- Ti at the Σ13 (31$\bar{4}$0) symmetric tilt grain boundary about [0001] in hcp Ru, 1 solute atom per 0.83 nm²: RPBE (remark: the same calculation in r2SCAN missed its lab check) minimum segregation energy over all sites, relative to a substitutional site in bulk Ru (negative if bound) -0.79 eV
- Ta at the coincidence interface of Ru(0001) with N-terminated TiN(111), one solute atom per 1.01 nm², matched at 16:13 surface cells, rotated by 13.9°, TiN strained by 0.3% and 0.3%: r2SCAN (remark: not checked against measurements; an idealized interface, with no sites tried inside the TiN) minimum segregation energy over all sites, relative to a substitutional site in bulk Ru (negative if bound) -1.79 eV
- Cl at the coincidence-site-lattice interface Ru(0001)/β-Si$_3$N$_4$(0001), Γ = 1/1.58 atoms/nm², 25:3 interface supercell, twisted by 30°, Si$_3$N$_4$ lattice strained 2.6% and 2.6%: r2SCAN (remark: not checked against measurements; an idealized interface, with no sites tried inside the Si3N4) minimum segregation energy over all sites, relative to a substitutional site in bulk Ru (negative if bound) -2.94 eV
- Cu at the coincidence-site interface formed by Ru(0001) and WC-structure TaN(0001) with N termination, solute in place of Ru, 1.0 Å away from the interface plane, areal density one solute per 1.01 nm², 16:13 cell matching, rotation angle 13.9°, TaN in-plane strains of 2.2% and 2.2%: r2SCAN (remark: not checked against measurements; an idealized interface, with no sites tried inside the TaN) impurity segregation energy with respect to the substitutional position in bulk Ru (negative = attractive) -0.22 eV
- tungsten at the coincidence-lattice interface between Ru(0001) and the N-terminated (000$\bar{1}$) face of wurtzite-structure AlN, solute in place of Ru, 1.0 Å away from the interface plane, areal density one solute per 0.76 nm², 4:3 cell matching, rotation angle 30°, AlN in-plane strains of 0.5% and 0.5%: r2SCAN (remark: not checked against measurements; an idealized interface, with no sites tried inside the AlN) impurity segregation energy with respect to the substitutional position in bulk Ru (negative = attractive) -0.09 eV
- Cu solute at the Ru(0001)∥bcc-Ta(110) CSL interface, substituting on the most open Ru site, one solute atom per 0.76 nm², matched at 6:5 surface cells, rotated by 19.5°, Ta strained by 0.2% and -1.8%: r2SCAN (remark: not checked against measurements; an idealized interface, with no sites tried inside the Ta) impurity segregation energy with respect to the substitutional position in bulk Ru (negative = attractive) -0.51 eV